Computed values

Task: estimate the r²SCAN result for LiAlSi2C3 (space group P63/mmc).
Answer: theoretical density 2.85 g/cm^3 and cohesive energy (E_coh) 5.45 eV/atom

Task: estimate the r2SCAN+rVV10 result for the rubidium lithium scandium oxide RbLi2Sc3O6 (space group No. 194).
Answer: theoretical density 3.99 g/cm^3, decomposition energy ΔEd (compound minus competing phases) 42 meV/atom and cohesive energy (E_coh) 5.97 eV/atom

Q: What does r²SCAN give for the manganese nitride Mn3N4 (space group No. 62)?
A: The theoretical density is 5.49 g/cm^3, the decomposition energy ΔEd (compound minus competing phases) is 185 meV/atom, the cohesive energy (E_coh) is 4.44 eV/atom and the electronic density of states at the Fermi level N(EF) is 0.19 per eV per atom.

Task: estimate the r²SCAN result for Fe3Ni2Sb4 (space group P42/m).
Answer: theoretical density 7.75 g/cm^3, cohesive energy (E_coh) 3.73 eV/atom and electronic density of states at the Fermi level N(EF) 0.513 per eV per atom

Task: estimate the r2SCAN+rVV10 result for the copper hafnium iodide Cu2HfI6 (space group No. 2).
Answer: theoretical density 5.69 g/cm^3, decomposition energy ΔEd (compound minus competing phases) 33 meV/atom and cohesive energy (E_coh) 3.25 eV/atom

Q: What does OFR2 give for the nickel zinc gallium germanide Ni3ZnGa3Ge (space group No. 166)?
A: The theoretical density is 7.83 g/cm^3 and the electronic density of states at the Fermi level N(EF) is 0.39 per eV per atom.

Task: estimate the r2SCAN+rVV10 result for In2ThBr6 (space group C2/c).
Answer: theoretical density 5.47 g/cm^3, decomposition energy ΔEd (compound minus competing phases) -3 meV/atom and cohesive energy (E_coh) 3.69 eV/atom

Task: estimate the r²SCAN result for Mo12ZrLu6EuO48 (space group No. 1).
Answer: theoretical density 3.92 g/cm^3, decomposition energy ΔEd (compound minus competing phases) 8 meV/atom and cohesive energy (E_coh) 6.17 eV/atom

Task: estimate the r²SCAN result for Pa2GeO6 (space group No. 2).
Answer: theoretical density 8.17 g/cm^3, decomposition energy ΔEd (compound minus competing phases) 89 meV/atom and cohesive energy (E_coh) 6.95 eV/atom

Q: What does r2SCAN+rVV10 give for the strontium dysprosium silicide SrDy3Si4 (space group No. 11)?
A: The theoretical density is 6.32 g/cm^3, the decomposition energy ΔEd (compound minus competing phases) is 37 meV/atom and the electronic density of states at the Fermi level N(EF) is 0.49 per eV per atom.

Q: What does r²SCAN give for the calcium nickel arsenide CaNi4As2 (space group No. 136)?
A: The theoretical density is 7.24 g/cm^3, the decomposition energy ΔEd (compound minus competing phases) is 16 meV/atom, the cohesive energy (E_coh) is 4.30 eV/atom and the electronic density of states at the Fermi level N(EF) is 0.70 per eV per atom.

Q: What does r2SCAN+U give for Cr5Mn2SbO12 (space group No. 2)?
A: The theoretical density is 5.41 g/cm^3 and the decomposition energy ΔEd (compound minus competing phases) is 63 meV/atom.